First-principles data

* Ag2SnTeSe2 (space group Cmc21): HSE06 valence band complexity factor Nv*K* from HSE06 0.9, HSE06 hole effective mass along the lightest direction 0.50 mₑ, HSE06 hole effective mass along the heaviest direction 1.41 mₑ, minimum vertical separation between the two highest valence bands near the VBM (HSE06) 0.06 eV, assured hole complexity factor calculated with the HSE06 hybrid functional 0.9, assured hole density-of-states effective mass (HSE06) 0.62 mₑ
* ordered MgSn0.5Ge0.5P2 (space group I-4): HSE06 valence band complexity factor Nv*K* from HSE06 1.1, HSE06 hole effective mass along the lightest direction 0.50 mₑ, HSE06 hole effective mass along the heaviest direction 0.68 mₑ, minimum vertical separation between the two highest valence bands near the VBM (HSE06) 0.07 eV, assured hole complexity factor calculated with the HSE06 hybrid functional 1.1, assured hole density-of-states effective mass (HSE06) 0.63 mₑ
* ordered CuGa0.5Al0.5Se0.5S1.5 (space group P1): HSE06 valence band complexity factor Nv*K* from HSE06 1.2, HSE06 hole effective mass along the lightest direction 0.47 mₑ, HSE06 hole effective mass along the heaviest direction 1.77 mₑ, minimum vertical separation between the two highest valence bands near the VBM (HSE06) 0.07 eV, assured hole complexity factor calculated with the HSE06 hybrid functional 1.2, assured hole density-of-states effective mass (HSE06) 0.93 mₑ
* Cu2InBS4 (space group I-4): HSE06 valence band complexity factor Nv*K* from HSE06 6.3, HSE06 hole effective mass along the lightest direction 1.19 mₑ, HSE06 hole effective mass along the heaviest direction 1.29 mₑ, minimum vertical separation between the two highest valence bands near the VBM (HSE06) 0.00 eV, assured hole complexity factor calculated with the HSE06 hybrid functional 2.6, assured hole density-of-states effective mass (HSE06) 2.40 mₑ